Calculated properties

Within transition-state theory on r2SCAN+rVV10, bis(tert-butylimido)bis(dimethylamido)molybdenum adsorbed on bare Ru(0001) (1.57 nm² cell) is found to have a Arrhenius activation energy of molecular desorption (250 °C) of 4.21 eV, a log10 of the prefactor of molecular desorption in s⁻¹ (250 °C) of 23.9, a log10 of the rate constant of molecular desorption in s⁻¹ (150 °C) of -26.3, a log10 of the rate constant of molecular desorption in s⁻¹ (250 °C) of -16.7, a log10 of the rate constant of molecular desorption in s⁻¹ (350 °C) of -10.2 and a log10 of the rate constant of molecular desorption in s⁻¹ (450 °C) of -5.5. Within transition-state theory on optB88-vdW//r2SCAN+rVV10, (cyclopentadienyl)tris(dimethylamido)hafnium adsorbed on a full inhibitor layer of acetic acid (bound by AcOH + OH* → C2H3O2* + H2O; 6.7 per nm²) on amorphous HfO2 film surface with an areal OH density of 6.7/nm² (surface cell area 1.19 nm²) (remark: not checked against measurements; one patch of a glass that a learned potential made; with estimated vibrations) is found to have a Arrhenius activation energy of molecular desorption (250 °C) of 1.06 eV, a log10 of the rate constant of molecular desorption in s⁻¹ (150 °C) of 6.5, a log10 of the rate constant of molecular desorption in s⁻¹ (250 °C) of 8.9 and a log10 of the rate constant of molecular desorption in s⁻¹ (350 °C) of 10.5.